Calculated properties

## MoAl(100) slab (space group P4/nmm), 4.8 Å slab
PET-OMAD-S (machine-learned potential) results
surface energy per unit area: 2.72 J/m2

## Nb2Pt(101) slab (space group I4/mcm), 12.0 Å slab
r2SCAN+D3(BJ)-ATM+SOC results
remark: doubtful: it includes the strain energy of another functional's geometry
surface energy per unit area: 2.77 J/m2

## K3OBr(100) slab (space group P4/mbm), 7.3 Å slab
DFT (LDA) results
remark: doubtful: it includes the strain energy of another functional's geometry
surface energy per unit area: 0.29 J/m2

## Ta4W2Mo3(10-10) slab (space group P-3m1), 3.9 Å slab
DFT-HSE06 results
remark: doubtful: it includes the strain energy of another functional's geometry
surface energy per unit area: 3.38 J/m2

## CsScMnBr6(11-20) slab (space group P312), 13.6 Å slab
optB88-vdW results
remark: doubtful: it includes the strain energy of another functional's geometry
surface energy per unit area: 0.26 J/m2

## Fe2Co(10-10) slab (space group P-3m1), 6.9 Å slab
DFT-PBEsol results
surface energy per unit area: 3.03 J/m2

## Sc5Co2(001) slab (space group C2/c), 6.3 Å slab
DFT-r2SCAN results
surface energy per unit area: 1.46 J/m2

## MgZrPd2(110) slab (space group Fm-3m), 9.2 Å slab
rVV10 results
remark: doubtful: it includes the strain energy of another functional's geometry
surface energy per unit area: 1.49 J/m2